PET-OMat-S (machine-learned potential) gives trigonal NaScSSe (space group P3m1) (remark: without LO-TO splitting) an ω$_{max}$(Γ) of 314 cm^-1.